Ru [P6₃/mmc, No. 194], constant hydrostatic P = 4 GPa, tension ∥ [21̄1̄0], other σ_ij relaxed, σ and ε referenced to the state under P alone; r²SCAN; min. Ru-Ru distance at max. stress (neighbors defined at zero strain): 2.59 Å; maximum Ru-Ru distance at maximum stress among pairs that are neighbors at zero strain: 3.03 Å